Compound & System & Theory & Remark & Result \\
\hline
clean Ge(001)-2×1 & reaction GeCl2(g) → GeCl2* (addition to dangling bonds; the Ge atom bridges the two sites) at the two atoms of one dimer (bare Ge and bare Ge), 2.56 nm² cell & HSE06-D3(BJ)//r²SCAN+rVV10 & not checked against measurements & reaction energy (from the separated reactants to the product) -1.44 eV \\
reaction MoO2(acac)* → MoO(acac)* + O* on Mo(111) & acac: acetylacetonate & r²SCAN+rVV10//rev-vdW-DF2 & this method puts whole depositions too far uphill & reaction energy (each species adsorbed separately) -0.09 eV \\